According to LAK, FLaSe (R3̄m) has a hole mass (harmonic mean over directions) of 0.785 m_e.